First-principles data

Au [Fm-3m], cleavage through a sheet of Sn on Au sites in the (111) plane, 3.39 Sn per nm² or 1 per 4 primitive cells of the plane, neutral cell, cut between atomic planes 2.38 Å apart
functional: DFT-r2SCAN
remark: this method missed its lab check
change in relaxed cleavage energy per tin atom (energy of segregation from the crystal to the cleaved surface, negative means embrittlement): -0.76 eV
relative shift of the relaxed separation work from the pure-crystal value: -23.2 %